Calculated properties

| Formula | System | Theory | Remark | ¹⁷O quadrupolar coupling constant C_Q [MHz] | Asymmetry η_Q of the quadrupole coupling tensor |
|---|---|---|---|---|---|
| non-crystalline InGaZnO4 formed by cooling at 3 kelvin per picosecond | O atom (bonded to 2 In and 2 Zn; 3.64 Å from the defect) at interstitial H (charge -1; as a hydroxyl; nearest metals Zn at 2.3 Å, Zn at 2.5 Å, In at 2.6 Å, In at 2.6 Å and Ga at 3.0 Å) | DFT-r2SCAN | such values missed their lab check; a learned potential made the glass; it may ionize in a larger cell; metals trap two of the electrons, and in HSE06 such forms are almost never as stable as charge +1 | 1.69 | 0.51 |